Crystal, Case, Theory, Remark, (+1/-1) charge transition level above the a-Y₂O₃ VBM [eV]
interstitial H near the a-Y₂O₃/a-SiO₂ interface, "amorphous SiO₂ layer, 2.0 Å away from interface 1, bonded to 1 oxygen when the charge is +1 and to 1 silicon when it is -1", HISS, one site in one model; includes a wider rearrangement of the stack; not converged with the cell's size; the same calculation in HSE06 missed its lab check, 3.70